First-principles data

| formula | system | method | shortest Co–C interatomic distance [angstrom] | interatomic distance d(Co-N) [angstrom] |
|---|---|---|---|---|
| gaseous Co(CO)2(NO)(thf)⁻ | doublet, in loosely held pieces, anion of: dicarbonyl(nitrosyl)(tetrahydrofuran)cobalt | ωB97X-D3(BJ) | 1.763 | 1.707 |